Simulation summary

Crystal, System, Functional, Remark, Proportion of the band due to the named motion [%]
a-SiO2 (4.1 OH/nm²), "band of the rock of CH3 bonded to Si (mixed with the antisymmetric Si-C stretch of CH3 bonded to Si; the 2nd highest in wavenumber of 3 such; 2 modes per cell) at the reacting site after the step O-H* + SiMe3Cl → O-SiMe3* + HCl, 1.5 nm² cell", r²SCAN+rVV10, "one small patch, and a learned potential made the glass; the product may have lower forms", 65